Computed values

When AuAsTe(010) in Cm (6.0 Å film) is calculated with PBEsol, the work function is 4.80 eV. When the (100) surface of PdCuGa in I4mm (7.7 Å film) is calculated with BEEF-vdW (remark: doubtful: it includes the strain energy of another functional's geometry), the surface energy σ is 1.22 J/m2. We ran MGGAC on titanium substituting for gallium in Ga3VO7 (gallium vanadium oxide) in R3m (1 in 9) and found that its total spin moment per cell is 0.984 Bohr magnetons and its largest atomic spin magnetic moment is 0.905 Bohr magnetons. When Au in R-3m is calculated with optPBE-vdW, the electronic density of states near the Fermi level (within about 0.2 eV) is 0.299 states/eV per atom and the Fermi-surface average of v_F is 12.88 10⁵ m/s.